Ir4Co (R-3m) by DFT (r2SCAN) => net magnetic moment μ 0.42 Bohr magnetons per atom